Calculated properties

amorphous InGaZnO4, Zn atom (bonded to 5 O; 3.04 Å from the defect) at an O vacancy holding one H (charge +1; as H on metal; the missing O was bonded to 2 In and 1 Zn; nearest metals In at 2.1 Å, In at 2.1 Å, Zn at 2.3 Å, Ga at 2.9 Å and Zn at 3.1 Å) by DFT-r2SCAN (remark: not checked against measurements; a learned potential made the glass; the structure isn't a minimum in HSE06; without the cell's charged background, about 0.2 eV higher per unit of positive charge; with the core hole its sign may differ) => initial-state ΔBE(Zn 1s) vs. the Zn mean in the defect-free film -0.05 eV, initial-state Zn 1s core-level shift (CLS) from the same atom's binding energy in the pristine structure 0.19 eV